Computed values

## YSiO (R-3m)
rev-vdW-DF2 results
hole eff. mass (directional harmonic avg.): 0.701 m0

## ordered Ga0.4Al0.6As (Cm, #8)
r2SCAN+D3(BJ) results
hole eff. mass (directional harmonic avg.): 0.218 m0

## ordered GaTe0.5Se0.5 (Pnma, #62), atomically thin sheet, number of layers: 1
PBEsol+D3 results
hole eff. mass (directional harmonic avg.): 3.306 m0

## Al1 As2 Ga1 In1 Sb1 (P1, #1)
DFT (PBEsol) results
remark: doubtful: it relaxed to a cell whose proportions differ from the given one's by over 8%
hole eff. mass (directional harmonic avg.): 0.066 m0
polycrystalline shear modulus in the Voigt-Reuss-Hill approximation: 32.01 GPa
Hill Young's modulus EH: 81.36 GPa
largest normal-mode wavenumber at the simulation cell's Brillouin-zone center: 341.8 1/cm
E_mix (ref. InAl2As2Sb and InGa2As2Sb, both Cm): 1.903 meV/atom
Poisson's ratio (Hill): 0.271

## Bi1 La1 Se4 Tl2 (P2/m, #10)
DFT (PBEsol) results
hole eff. mass (directional harmonic avg.): 0.341 m0
polycrystalline shear modulus in the Voigt-Reuss-Hill approximation: 20.69 GPa
Hill Young's modulus EH: 53.18 GPa
largest normal-mode wavenumber at the simulation cell's Brillouin-zone center: 155.3 1/cm
Poisson's ratio (Hill): 0.285
polycrystalline P-wave velocity: 3.040 km s⁻¹

## Ag1 Au1 H6 Rb2 (I4/mmm, #139)
DFT (PBEsol) results
hole eff. mass (directional harmonic avg.): 0.314 m0
polycrystalline shear modulus in the Voigt-Reuss-Hill approximation: 11.92 GPa
Hill Young's modulus EH: 29.13 GPa
elastic constant C11: 33.95 GPa
elastic constant C12: 4.07 GPa

## ordered Cu2Si0.5Ge0.5Se3 (Cm, #8)
vdW-DF-cx results
remark: doubtful: the gap is so narrow that the bands may be inverted
hole eff. mass (directional harmonic avg.): 0.720 m0

## K2Ag2ZrS4 (C222)
DFT (PBEsol) results
remark: doubtful
hole eff. mass (directional harmonic avg.): 1.222 m0

## Ga2GeS (I-42d)
DFT (PBEsol) results
remark: doubtful
hole eff. mass (directional harmonic avg.): 0.157 m0

## ordered WS1.5Te0.5 (C2/m, #12), atomically thin sheet, 4-layer stack
BEEF-vdW results
hole eff. mass (directional harmonic avg.): 0.711 m0

## Mg1 O6 Si2 Sn1 (R3, #146), atomically thin sheet, 2-layer stack
rev-vdW-DF2 results
hole eff. mass (directional harmonic avg.): 8.839 m0

## Cd1 F1 O2 Sb1 (P21/m, #11)
r2SCAN+D4 results
hole eff. mass (directional harmonic avg.): 0.877 m0

## Bi1 Na3 Sb2 Sr3 (P-62m, #189)
MS1 results
hole eff. mass (directional harmonic avg.): 0.282 m0

## I1 O6 Pt1 Rb1 (P312, #149)
r2SCAN+D3(BJ) results
remark: doubtful
hole eff. mass (directional harmonic avg.): 9.273 m0

## Mg2Ga2S2Se3 (P-3m1), sheet, 2 layers
TM results
hole eff. mass (directional harmonic avg.): 0.396 m0

## SbSeCl (P21/m), sheet, 2 layers
EV93 results
hole eff. mass (directional harmonic avg.): 1.533 m0

## Ag1 Ba1 Na1 Se4 Sn1 (I-4, #82)
r2SCAN+SOC results
hole eff. mass (directional harmonic avg.): 0.881 m0

## Cr2 O11 Ta2 (R-3m, #166), atomically thin sheet, 2-layer stack
r2SCAN+D3(BJ) results
remark: doubtful
hole eff. mass (directional harmonic avg.): 1.472 m0

## Ba2 C1 I2 N2 (C2/m, #12)
vdW-DF2 results
hole eff. mass (directional harmonic avg.): 1.143 m0

## F8 Mg1 Sr1 Zn2 (Cmmm, #65)
DFT (PBEsol) results
remark: doubtful
hole eff. mass (directional harmonic avg.): 5.334 m0

## ordered GaTe0.5S0.5 (P-3m1, #164), atomically thin sheet, 2-layer stack
DFT (LDA) results
hole eff. mass (directional harmonic avg.): 0.161 m0

## MgHgTe2 (P3m1)
DFT (r2SCAN) results
hole eff. mass (directional harmonic avg.): 0.183 m0

## Ba4SiGeO8 (Pm)
DFT (r2SCAN) results
remark: doubtful
hole eff. mass (directional harmonic avg.): 7.108 m0

## Pb2CN2Br2 (C2/m)
SG4 results
hole eff. mass (directional harmonic avg.): 0.635 m0
largest normal-mode wavenumber at the simulation cell's Brillouin-zone center: 1978 1/cm